{"compound": "amorphous Ga-Zn oxide (Ga:Zn = 1:5)", "system": "Zn atom (bonded to 4 O; 2.46 Å from the defect) at interstitial H (charge +1; as a hydroxyl; nearest metals Zn at 2.5 Å, Zn at 2.5 Å, Ga at 2.7 Å, Zn at 2.9 Å and Zn at 3.3 Å)", "method": "LAK on r2SCAN geometries", "remark": "such values missed their lab check; a learned potential made the glass", "electric quadrupole interaction constant C_Q(⁶⁷Zn) [MHz]": -14.4}
{"compound": "amorphous In-Zn oxide (In:Zn = 1:2)", "system": "Zn atom (bonded to 4 O at 1.90 to 2.12 Å), defect-free, quenched sample 7", "method": "LAK on r2SCAN geometries", "remark": "such values missed their lab check; a learned potential made the glass", "electric quadrupole interaction constant C_Q(⁶⁷Zn) [MHz]": 27.1}